Computed values

tetragonal BaLa<sub>2</sub>Cr<sub>2</sub>O<sub>7</sub> (space group I4/mmm) by r²SCAN+U => ΔH<sub>f</sub> -3.16 eV per atom
triclinic RbCoF<sub>4</sub> (space group P-1) by r²SCAN+U => ΔH<sub>f</sub> -2.49 eV per atom